monoclinic AgTeO3 in No. 11 by HSE06 (remark: without LO-TO splitting) → highest phonon wavenumber at q = 0 (without LO–TO splitting) 795 1/cm
trigonal Zn7HgTe8 in No. 156 by PBEsol (remark: without LO-TO splitting) → highest phonon wavenumber at q = 0 (without LO–TO splitting) 200 1/cm
monoclinic AlIn3P2As2 in No. 5 by PBEsol (remark: without LO-TO splitting) → highest phonon wavenumber at q = 0 (without LO–TO splitting) 407 1/cm
monoclinic MgBa5S6 in No. 12 by r2SCAN (remark: without LO-TO splitting) → highest phonon wavenumber at q = 0 (without LO–TO splitting) 247 1/cm
tetragonal CdRbAs in No. 129 by r2SCAN (remark: without LO-TO splitting) → highest phonon wavenumber at q = 0 (without LO–TO splitting) 170 1/cm
vanadium aluminium carbide MAX phase, -1.5% biaxial strain in the (11-20) plane by HISS (remark: without LO-TO splitting) → highest phonon wavenumber at q = 0 (without LO–TO splitting) 745 1/cm
orthorhombic BiGaO4 in No. 65 by r2SCAN (remark: without LO-TO splitting) → highest phonon wavenumber at q = 0 (without LO–TO splitting) 704 1/cm
rhombohedral Sn2HfS6 in No. 148, at 2 GPa by optB88-vdW (remark: without LO-TO splitting) → highest phonon wavenumber at q = 0 (without LO–TO splitting) 326 1/cm
WHfTiO6 in P1 by PBEsol (remark: without LO-TO splitting) → highest phonon wavenumber at q = 0 (without LO–TO splitting) 974 1/cm
tetragonal Au2TiHf in No. 99, -2.25% biaxial strain in the (001) plane by PBEsol (remark: without LO-TO splitting) → highest phonon wavenumber at q = 0 (without LO–TO splitting) 259 1/cm
rhombohedral Bi2AgRuO6 in No. 146 by r2SCAN (remark: doubtful; without LO-TO splitting) → highest phonon wavenumber at q = 0 (without LO–TO splitting) 615 1/cm
triclinic SnMnF6 in No. 2 by MACE-MPA-0 (machine-learned potential) (remark: not the ground state; without LO-TO splitting) → highest phonon wavenumber at q = 0 (without LO–TO splitting) 591 1/cm
rhombohedral InHgPdBa in No. 160 by LDA (remark: without LO-TO splitting) → highest phonon wavenumber at q = 0 (without LO–TO splitting) 150 1/cm
tetragonal SiAs (silicon monoarsenide) in No. 107, on the lattice of GeAs by PET-OMat-S (machine-learned potential) (remark: without LO-TO splitting) → highest phonon wavenumber at q = 0 (without LO–TO splitting) 311 1/cm
tetragonal WLu2O6 in No. 121 by PBEsol (remark: without LO-TO splitting) → highest phonon wavenumber at q = 0 (without LO–TO splitting) 979 1/cm
monoclinic AlIn3N4 in No. 6 by PBEsol (remark: without LO-TO splitting) → highest phonon wavenumber at q = 0 (without LO–TO splitting) 660 1/cm